First-principles data

1. hexagonal MoTe2(0001)/SnSe(100) [Pnma] heterointerface: r2SCAN+rVV10 with HSE06 band edges VBO (MoTe2 relative to SnSe) -0.391 eV, CBO (MoTe2 relative to SnSe) -0.165 eV
2. β-(In0.125Ga0.875)2O3/β-(In0.25Ga0.75)2O3 interface, coherently strained to (010)-oriented β-Al0.75In0.5Ga0.75O3: a dielectric-dependent hybrid + spin-orbit coupling (remark: this method failed a lab check: barrier for holes) VBO (β-(In0.125Ga0.875)2O3 relative to β-(In0.25Ga0.75)2O3) -0.0644 eV
3. P63/mmc Cr2AlC(0001) on Fm-3m Al(111), fit 2: r2SCAN+rVV10 ideal work of separation 4.19 J/m2, minimum atom–atom distance between film and substrate 2.41 Å, CPD 0.608 eV
4. NbSb–Al2O3 interface: r2SCAN with HSE06 band edges (remark: a learned potential made the glass; doubtful) p-type barrier height 3.88 eV
5. film of orthorhombic Ni2Si(001) on orthorhombic Ag3Sn(001): r2SCAN+rVV10 ideal work of separation 2.53 J/m2, minimum atom–atom distance between film and substrate 2.57 Å, CPD 0.311 eV
6. Pm-3m VTc(100) on C2/m As2Te3(001): r2SCAN+rVV10 (remark: this method failed a lab check: work of separation) ideal work of separation 3.51 J/m2
7. bilayer TaTe4Cl: r2SCAN+rVV10 kn 48.7 GPa/nm, in-plane interlayer spring constant per unit area (k∥) 15.5 GPa/nm, interlayer gap between outermost atomic planes 2.05 Å
8. B2MgO4 (C2/c): r2SCAN cell volume per atom 7.8 Å3/atom